[RPBE on r2SCAN+rVV10 geometries] short-circuited TiN(111)/wz-AlN(0001)/TiN(111) heterostructure with each electrode terminated by its Ti plane, 8 cation planes thick, rock-salt TiN strained to fit the film, abrupt single-domain model, with 1/3 N added for each outermost cation at its top interface, polarized toward the top interface (remark: not checked against measurements; includes any change in the interface's reconstruction): energy relative to the stoichiometric interface (N2 reference at 0 K, uncorrected) = -1.47 eV per N added